We ran RPBE ΔSCF on r²SCAN+rVV10 geometries on a surface W atom (bonded to 10 W, and to Mo of the adsorbate; level with the adsorbate-free surface's top heavy atom; one of 2 alike) beside reacted MoOCl4 (split into Cl2Mo (on W), O (on W) and 2 × Cl (on W)) on bare W(110) (coverage 0.88 per nm²) (remark: its lab check passed, but had no case like this; other products may be lower) and found that its W 4f7/2 core-level binding energy relative to E$_{F}$ (calibrated against one experimental peak) is 30.92 eV and its W 4f7/2 binding energy shift relative to the substrate peak is -0.47 eV.